Relaxed structures from a DFT study of interstitial N at the Si core of the Lomer edge dislocation in SiC (F-43m)

They can include metastable forms and reference structures, such as a clean host or a free molecule. Learned potentials proposed many of the starting structures, and made any amorphous part.

The defect in the dipole's cell (C280NSi280, charge +3), relaxed in r2SCAN:
561
Lattice="15.3561 -15.482 -1.5404 15.3562 15.482 1.5401 0 0 12.3218" pbc="T T T"
Si 15.292 -13.823 -0.001
C 16.951 -12.722 -0.002
C 13.906 -12.65 -0.001
Si 15.739 -9.393 0
Si 18.814 -9.435 0.002
Si 12.733 -9.317 0
Si 9.727 -9.205 0
C 20.427 -8.351 -0.002
C 14.273 -8.26 0
C 17.31 -8.301 -0.001
C 8.188 -8.188 0
C 11.268 -8.201 0
Si 6.652 -5.157 -0.001
Si 9.728 -5.163 0
Si 12.744 -5.079 0.001
Si 15.748 -5 0.001
Si 18.833 -4.951 -0.001
Si 21.973 -4.876 0
Si 25.121 -4.876 0
C 8.194 -4.162 0
C 11.203 -4.057 0.002
C 5.184 -4.046 -0.002
C 14.18 -3.918 0.003
C 17.229 -3.868 0
C 20.349 -3.795 -0.001
C 26.745 -3.795 -0.001
C 23.547 -3.696 -0.001
Si 7.02 -1.006 -0.013
Si 9.38 -1.038 -0.001
Si 12.342 -0.773 0.022
Si 4.116 -0.702 0.002
Si 1.09 -0.594 0
Si 15.309 -0.612 0.002
Si 18.384 -0.524 0
Si 28.714 -0.52 -0.001
Si 21.563 -0.365 -0.001
Si 25.531 -0.364 -0.001
N 10.625 0.278 0.036
C 15.056 -14.907 1.539
Si 14.064 -11.563 1.539
Si 17.109 -11.629 1.539
C 18.753 -10.557 1.538
C 15.658 -10.486 1.539
C 12.673 -10.37 1.54
Si 8.188 -7.181 1.54
Si 11.271 -7.186 1.541
Si 14.288 -7.197 1.541
Si 17.326 -7.193 1.54
Si 20.436 -7.196 1.542
Si 23.546 -7.196 1.545
C 6.645 -6.165 1.539
C 9.734 -6.168 1.54
C 12.778 -6.116 1.541
C 15.792 -6.085 1.541
C 18.871 -6.077 1.539
C 21.992 -6.037 1.539
Si 8.193 -3.16 1.532
Si 5.253 -3.006 1.533
Si 11.136 -3.028 1.542
Si 14.079 -2.85 1.549
Si 17.122 -2.77 1.541
Si 20.271 -2.668 1.54
Si 26.825 -2.668 1.54
Si 23.548 -2.536 1.54
C 6.784 -2.016 1.525
C 9.622 -2.021 1.532
C 3.92 -1.761 1.541
C 15.487 -1.684 1.544
C 18.576 -1.617 1.54
C 28.519 -1.616 1.54
C 21.781 -1.483 1.539
C 25.312 -1.482 1.539
Si 6.169 1.435 1.54
Si 3.009 1.591 1.541
Si 13.373 1.581 1.549
Si 16.443 1.656 1.542
Si 19.452 1.757 1.54
Si 27.639 1.758 1.539
Si 22.258 2.087 1.539
Si 24.832 2.087 1.539
C 8.198 2.414 1.522
C 11.614 2.633 1.529
C 4.754 2.663 1.538
C 14.778 2.754 1.54
C 17.826 2.831 1.54
C 20.705 3.052 1.539
C 26.383 3.052 1.539
C 23.544 3.325 1.539
Si 12.912 6.041 1.544
Si 15.992 6.088 1.542
Si 19 6.167 1.54
Si 22.005 6.278 1.54
C 8.188 7.11 1.54
C 11.302 7.125 1.54
C 14.419 7.174 1.541
C 17.459 7.222 1.54
C 20.465 7.282 1.54
Si 18.997 10.414 1.539
Si 12.905 10.531 1.54
Si 15.993 10.489 1.54
C 14.51 11.616 1.54
C 17.563 11.574 1.54
C 12.475 -1.784 1.557
Si 10.192 1.44 1.572
Si 6.61 5.978 1.563
Si 9.761 5.971 1.563
Si 15.299 -13.822 3.079
C 13.909 -12.65 3.079
C 16.959 -12.723 3.078
Si 15.741 -9.395 3.079
Si 18.82 -9.437 3.077
Si 12.733 -9.317 3.08
Si 9.727 -9.205 3.08
C 20.431 -8.353 3.076
C 14.274 -8.261 3.08
C 17.312 -8.303 3.078
C 8.188 -8.188 3.08
C 11.268 -8.202 3.08
Si 6.653 -5.151 3.076
Si 9.725 -5.158 3.079
Si 12.739 -5.075 3.081
Si 15.744 -4.997 3.082
Si 18.83 -4.949 3.079
Si 21.972 -4.875 3.079
Si 25.122 -4.876 3.08
C 8.193 -4.153 3.074
C 11.198 -4.053 3.081
C 5.185 -4.042 3.074
C 14.175 -3.916 3.085
C 17.225 -3.866 3.08
C 20.347 -3.793 3.079
C 26.745 -3.795 3.08
C 23.547 -3.695 3.079
Si 7.035 -1.026 3.082
Si 9.336 -1.037 3.089
Si 4.155 -0.682 3.08
Si 12.229 -0.691 3.09
Si 1.105 -0.589 3.08
Si 15.279 -0.595 3.084
Si 18.374 -0.521 3.08
Si 28.72 -0.519 3.08
Si 21.56 -0.365 3.08
Si 25.533 -0.364 3.08
C 5.889 0.385 3.075
C 10.489 0.372 3.07
C 2.785 0.514 3.079
C 13.593 0.507 3.083
C 16.679 0.572 3.081
C 19.771 0.672 3.08
C 27.32 0.672 3.079
C 22.728 1.07 3.08
C 24.362 1.07 3.08
Si 8.194 3.594 3.108
Si 4.889 3.768 3.083
Si 11.478 3.761 3.091
Si 14.623 3.849 3.083
Si 17.669 3.919 3.081
Si 20.614 4.102 3.08
Si 26.475 4.102 3.08
Si 23.544 4.289 3.08
C 6.595 4.781 3.076
C 9.784 4.781 3.083
C 12.974 4.912 3.077
C 16.073 4.993 3.08
C 19.059 5.112 3.08
C 22.015 5.274 3.08
C 25.073 5.274 3.08
Si 11.298 8.283 3.085
Si 14.407 8.288 3.082
Si 17.448 8.289 3.08
Si 20.462 8.3 3.08
C 9.744 9.443 3.08
C 12.863 9.402 3.08
C 15.943 9.398 3.08
C 18.958 9.371 3.079
Si 14.621 12.717 3.081
Si 17.674 12.651 3.081
C 16.255 13.806 3.08
C 15.056 -14.908 4.619
Si 14.064 -11.562 4.619
Si 17.108 -11.629 4.617
C 18.751 -10.556 4.617
C 15.657 -10.486 4.619
C 12.672 -10.369 4.62
Si 8.187 -7.178 4.619
Si 11.269 -7.184 4.62
Si 14.285 -7.195 4.619
Si 17.324 -7.192 4.617
Si 20.432 -7.193 4.612
Si 23.544 -7.197 4.616
C 6.645 -6.161 4.617
C 9.732 -6.165 4.619
C 12.776 -6.114 4.62
C 15.79 -6.085 4.619
C 18.869 -6.075 4.617
C 21.99 -6.037 4.618
Si 8.188 -3.165 4.621
Si 5.249 -3.01 4.619
Si 11.129 -3.018 4.622
Si 14.058 -2.832 4.622
Si 17.113 -2.766 4.62
Si 20.268 -2.667 4.619
Si 26.826 -2.667 4.62
Si 23.547 -2.536 4.62
C 6.771 -2.034 4.619
C 9.61 -2.039 4.622
C 3.923 -1.757 4.618
C 12.455 -1.764 4.621
C 15.477 -1.678 4.621
C 18.57 -1.616 4.62
C 28.521 -1.615 4.62
C 21.779 -1.482 4.62
C 25.313 -1.482 4.62
Si 6.212 1.44 4.618
Si 10.148 1.444 4.629
Si 3.027 1.597 4.619
Si 13.349 1.593 4.625
Si 16.435 1.658 4.622
Si 19.449 1.758 4.62
Si 27.641 1.758 4.62
Si 22.258 2.087 4.62
Si 24.832 2.087 4.62
C 8.193 2.405 4.621
C 4.77 2.66 4.617
C 11.602 2.651 4.623
C 14.772 2.755 4.622
C 17.823 2.831 4.62
C 20.704 3.051 4.62
C 26.384 3.051 4.62
C 23.544 3.325 4.62
Si 6.618 5.958 4.618
Si 9.758 5.956 4.625
Si 12.909 6.038 4.622
Si 15.991 6.087 4.621
Si 19 6.167 4.62
Si 22.004 6.278 4.62
C 8.189 7.108 4.62
C 11.301 7.124 4.622
C 14.418 7.172 4.62
C 17.459 7.221 4.62
C 20.465 7.282 4.62
Si 18.999 10.416 4.617
Si 12.906 10.531 4.622
Si 15.994 10.489 4.621
C 14.511 11.617 4.621
C 17.563 11.574 4.62
Si 8.18 3.594 6.144
Si 15.292 -13.823 6.158
C 16.95 -12.722 6.158
C 13.905 -12.65 6.159
Si 15.736 -9.393 6.157
Si 18.809 -9.432 6.151
Si 12.73 -9.316 6.159
Si 9.726 -9.204 6.16
C 14.27 -8.259 6.159
C 17.306 -8.3 6.157
C 20.419 -8.343 6.153
C 8.187 -8.186 6.16
C 11.266 -8.2 6.16
Si 6.65 -5.154 6.16
Si 9.725 -5.157 6.16
Si 12.739 -5.074 6.16
Si 15.742 -4.996 6.157
Si 18.829 -4.949 6.158
Si 21.971 -4.875 6.158
Si 25.12 -4.877 6.159
C 8.189 -4.161 6.161
C 11.199 -4.054 6.16
C 5.181 -4.047 6.16
C 14.175 -3.915 6.156
C 17.225 -3.866 6.159
C 20.347 -3.794 6.159
C 26.744 -3.795 6.16
C 23.546 -3.696 6.159
Si 7.036 -1.027 6.159
Si 9.338 -1.035 6.162
Si 4.157 -0.68 6.155
Si 12.223 -0.689 6.16
Si 1.105 -0.589 6.158
Si 15.276 -0.594 6.16
Si 18.373 -0.52 6.16
Si 28.72 -0.518 6.159
Si 21.56 -0.365 6.16
Si 25.532 -0.364 6.16
C 5.888 0.384 6.156
C 10.487 0.375 6.166
C 2.785 0.514 6.157
C 13.592 0.507 6.162
C 16.678 0.572 6.161
C 19.771 0.672 6.16
C 27.319 0.672 6.16
C 22.728 1.07 6.16
C 24.362 1.07 6.16
Si 4.888 3.771 6.152
Si 11.48 3.763 6.162
Si 14.623 3.85 6.161
Si 17.669 3.92 6.16
Si 20.614 4.103 6.16
Si 26.474 4.102 6.16
Si 23.544 4.289 6.16
C 6.589 4.788 6.155
C 9.779 4.778 6.164
C 12.975 4.916 6.163
C 16.073 4.994 6.161
C 19.059 5.113 6.16
C 22.015 5.275 6.16
C 25.072 5.274 6.16
Si 11.296 8.28 6.161
Si 14.405 8.286 6.161
Si 17.448 8.29 6.159
Si 20.463 8.302 6.159
C 9.743 9.443 6.16
C 12.861 9.4 6.162
C 15.941 9.396 6.16
C 18.958 9.373 6.158
Si 14.624 12.719 6.16
Si 17.679 12.656 6.159
C 16.258 13.808 6.159
C 15.045 -14.909 7.699
Si 14.056 -11.562 7.699
Si 17.09 -11.628 7.695
C 15.647 -10.482 7.698
C 18.731 -10.546 7.694
C 12.668 -10.368 7.7
Si 8.188 -7.179 7.701
Si 11.27 -7.184 7.7
Si 14.285 -7.195 7.699
Si 17.323 -7.191 7.698
Si 20.432 -7.193 7.696
Si 23.542 -7.194 7.696
C 6.645 -6.162 7.702
C 9.733 -6.166 7.701
C 12.777 -6.114 7.7
C 15.79 -6.084 7.698
C 18.869 -6.076 7.699
C 21.989 -6.037 7.699
Si 8.189 -3.166 7.702
Si 5.249 -3.01 7.701
Si 11.134 -3.022 7.699
Si 14.07 -2.842 7.693
Si 17.119 -2.768 7.698
Si 20.27 -2.668 7.699
Si 26.824 -2.668 7.7
Si 23.547 -2.536 7.699
C 6.775 -2.028 7.706
C 9.611 -2.041 7.704
C 3.915 -1.765 7.691
C 12.475 -1.783 7.689
C 15.486 -1.683 7.698
C 18.575 -1.617 7.7
C 28.518 -1.616 7.699
C 21.781 -1.483 7.7
C 25.311 -1.483 7.7
Si 6.183 1.444 7.688
Si 10.206 1.422 7.712
Si 3.011 1.594 7.694
Si 13.37 1.583 7.7
Si 16.443 1.656 7.7
Si 19.452 1.757 7.7
Si 27.638 1.758 7.7
Si 22.258 2.087 7.7
Si 24.831 2.087 7.7
C 8.148 2.424 7.71
C 11.62 2.648 7.708
C 4.75 2.663 7.695
C 14.78 2.755 7.702
C 17.827 2.831 7.701
C 20.706 3.052 7.7
C 26.383 3.052 7.7
C 23.544 3.325 7.7
Si 6.598 5.985 7.67
Si 9.751 5.96 7.688
Si 12.907 6.036 7.703
Si 15.991 6.088 7.7
Si 19 6.168 7.7
Si 22.004 6.279 7.7
C 8.183 7.111 7.699
C 11.296 7.12 7.706
C 14.416 7.171 7.703
C 17.459 7.223 7.7
C 20.465 7.285 7.7
Si 18.996 10.415 7.7
Si 12.905 10.531 7.701
Si 15.993 10.489 7.699
C 14.509 11.616 7.7
C 17.561 11.573 7.697
Si 8.108 3.731 9.079
Si 15.273 -13.824 9.239
C 16.913 -12.718 9.238
C 13.893 -12.649 9.24
Si 15.736 -9.393 9.239
Si 18.81 -9.433 9.238
Si 12.731 -9.316 9.24
Si 9.726 -9.205 9.24
C 14.271 -8.259 9.24
C 17.307 -8.301 9.239
C 20.424 -8.35 9.24
C 8.187 -8.187 9.241
C 11.267 -8.2 9.24
Si 6.653 -5.153 9.243
Si 9.728 -5.159 9.242
Si 12.742 -5.077 9.241
Si 15.746 -4.998 9.239
Si 18.831 -4.95 9.239
Si 21.972 -4.876 9.239
Si 25.12 -4.876 9.24
C 8.195 -4.156 9.247
C 11.202 -4.054 9.242
C 5.184 -4.045 9.243
C 14.178 -3.916 9.238
C 17.228 -3.868 9.239
C 20.348 -3.795 9.24
C 26.744 -3.795 9.24
C 23.546 -3.696 9.24
Si 7.026 -1.02 9.244
Si 9.367 -1.046 9.243
Si 4.119 -0.704 9.227
Si 12.289 -0.731 9.219
Si 1.09 -0.594 9.237
Si 15.302 -0.603 9.237
Si 18.383 -0.523 9.24
Si 28.714 -0.52 9.239
Si 21.563 -0.365 9.24
Si 25.531 -0.364 9.24
C 10.602 0.301 9.237
C 5.841 0.368 9.222
C 2.764 0.509 9.236
C 13.631 0.493 9.239
C 16.695 0.569 9.241
C 19.778 0.671 9.24
C 27.315 0.672 9.24
C 22.729 1.07 9.24
C 24.361 1.07 9.24
Si 11.489 3.739 9.24
Si 4.84 3.774 9.222
Si 14.63 3.848 9.24
Si 17.672 3.92 9.24
Si 20.615 4.103 9.24
Si 26.471 4.103 9.24
Si 23.543 4.29 9.24
C 6.548 4.821 9.225
C 12.968 4.909 9.25
C 16.074 4.995 9.241
C 19.06 5.114 9.24
C 22.015 5.276 9.24
C 25.071 5.276 9.24
Si 11.294 8.281 9.241
Si 14.405 8.287 9.241
Si 17.447 8.289 9.241
Si 20.463 8.302 9.241
C 9.742 9.443 9.24
C 12.86 9.4 9.242
C 15.941 9.397 9.24
C 18.957 9.372 9.241
Si 14.621 12.717 9.239
Si 17.672 12.651 9.236
C 16.253 13.806 9.238
C 9.755 4.761 9.256
C 7.7 2.406 10.664
C 15.045 -14.909 10.78
Si 14.058 -11.562 10.78
Si 17.093 -11.629 10.781
C 15.65 -10.482 10.781
C 18.74 -10.549 10.78
C 12.67 -10.368 10.781
Si 8.188 -7.181 10.781
Si 11.272 -7.186 10.781
Si 14.287 -7.196 10.781
Si 17.326 -7.192 10.78
Si 20.434 -7.194 10.78
Si 23.543 -7.194 10.782
C 6.644 -6.165 10.782
C 9.735 -6.168 10.782
C 12.779 -6.115 10.781
C 15.792 -6.085 10.781
C 18.871 -6.077 10.78
C 21.99 -6.038 10.78
Si 8.196 -3.164 10.788
Si 5.252 -3.01 10.782
Si 11.143 -3.032 10.784
Si 14.084 -2.852 10.781
Si 17.126 -2.772 10.78
Si 20.273 -2.669 10.78
Si 26.824 -2.668 10.781
Si 23.548 -2.536 10.781
C 6.785 -2.02 10.785
C 9.628 -2.027 10.795
C 3.918 -1.763 10.778
C 12.48 -1.783 10.783
C 15.493 -1.686 10.781
C 18.579 -1.618 10.781
C 28.517 -1.616 10.78
C 21.783 -1.483 10.78
C 25.311 -1.483 10.781
Si 10.534 1.235 10.813
Si 5.911 1.385 10.76
Si 2.947 1.589 10.777
Si 13.441 1.567 10.777
Si 16.463 1.653 10.78
Si 19.458 1.756 10.78
Si 27.632 1.758 10.78
Si 22.259 2.087 10.78
Si 24.83 2.087 10.781
C 11.704 2.623 10.807
C 4.641 2.678 10.774
C 14.812 2.757 10.783
C 17.837 2.832 10.781
C 20.708 3.053 10.781
C 26.379 3.053 10.78
C 23.544 3.326 10.781
Si 6.608 5.984 10.772
Si 9.743 5.967 10.778
Si 12.907 6.04 10.783
Si 15.991 6.088 10.782
Si 19 6.167 10.781
Si 22.004 6.278 10.781
C 8.182 7.113 10.78
C 11.293 7.119 10.782
C 14.416 7.173 10.782
C 17.458 7.222 10.781
C 20.464 7.283 10.781
Si 18.997 10.414 10.781
Si 12.905 10.531 10.781
Si 15.992 10.488 10.78
C 14.509 11.616 10.78
C 17.562 11.573 10.778
C 8.773 1.785 10.907
C 5.846 0.381 12.318
C 2.764 0.511 12.32
C 13.613 0.499 12.326
C 16.691 0.57 12.322
C 19.776 0.672 12.321
C 27.315 0.672 12.321
C 22.729 1.07 12.321
C 24.361 1.07 12.321
Si 4.847 3.763 12.327
Si 11.505 3.753 12.333
Si 14.633 3.849 12.325
Si 17.672 3.92 12.322
Si 20.615 4.103 12.321
Si 26.472 4.103 12.321
Si 23.544 4.29 12.321
C 6.575 4.793 12.316
C 9.777 4.775 12.316
C 12.977 4.917 12.324
C 16.076 4.995 12.323
C 19.06 5.114 12.321
C 22.016 5.275 12.321
C 25.072 5.275 12.321
Si 11.295 8.282 12.321
Si 14.406 8.288 12.322
Si 17.447 8.289 12.321
Si 20.462 8.3 12.321
C 9.742 9.443 12.321
C 12.861 9.401 12.321
C 15.941 9.397 12.321
C 18.957 9.371 12.321
Si 17.671 12.648 12.319
Si 14.619 12.716 12.321
C 16.253 13.805 12.32
Si 8.167 3.752 12.51
